Simulation summary

With r2SCAN, we obtain for LaMgIr3Si (space group P-6m2) a total magnetic moment per atom of 0.00 μB/atom.
Calculations on Co4O5 (space group P-1) with r2SCAN+U+rVV10 yield a total magnetic moment per atom of 0.00 μB/atom.
With r2SCAN, we obtain for Gd4CN2Se (space group P2_1/m) (remark: the magnetic order is undecided) a total magnetic moment per atom of 0.00 μB/atom.
Calculations on KBeVO4 (space group P-3m1) with r2SCAN+rVV10 yield a total magnetic moment per atom of 0.00 μB/atom.